We ran r2SCAN+rVV10 on the reaction [C4H9S]* + HfCp(OMe)3 → OMe* + [C4H9S]Hf(C5H5)(OMe)2 (HfCp(OMe)3 = (cyclopentadienyl)trimethoxohafnium) at a full inhibitor layer of butanethiol (bound by BuSH → C4H9S* + ½ H2; 6.1 per nm²) on clean (110) facet of W (cell footprint 1.48 nm²) (remark: not checked against measurements; an inhibitor lifts off the surface, over an unknown barrier; from a constrained structure, not a true saddle) and found that its transition-state energy (relative to the separated reactants) is 6.43 eV and its activation barrier (from the adsorbed state) is 6.88 eV. We ran rev-vdW-DF2//r2SCAN+rVV10 on the reaction O-H* + ZrCl4 → O-ZrCl3* + HCl at a full inhibitor layer of (dimethylamino)trimethylsilane (bound by SiMe3(NMe2) + H* → SiC3H9* + C2H7N; 2.5 per nm²) on amorphous HfO2 with 6.7×10¹⁴ OH/cm² (cell footprint 1.19 nm²) (remark: not checked against measurements; one patch of a glass that a learned potential made) and found that its transition-state energy (relative to the separated reactants) is 0.03 eV, its activation barrier (from the adsorbed state) is 0.81 eV, its shift of the transition-state energy by the inhibitor (inhibited less uninhibited surface, each at its best site) is 1.35 eV, its reaction energy (from the separated reactants to the adsorbed products) is -0.23 eV and its reaction energy (from the separated reactants to the separated products) is -0.07 eV. When the reaction HfCp2Me2 → C12H15Hf* + H* (by C-H scission; HfCp2Me2 = bis(cyclopentadienyl)dimethylhafnium) at a full inhibitor layer of aniline (bound by aniline → C6H6N* + ½ H2; 1.9 per nm²), less one molecule per cell, on clean (0001) facet of Ru (cell footprint 1.57 nm²) is calculated with r2SCAN+rVV10 (remark: not checked against measurements), the transition-state energy (relative to the separated reactants) is -1.04 eV, the activation barrier (from the adsorbed state) is 0.58 eV, the shift of the transition-state energy by the inhibitor (inhibited less uninhibited surface, each at its best site) is 0.35 eV and the reaction energy (from the separated reactants to the adsorbed products) is -2.13 eV.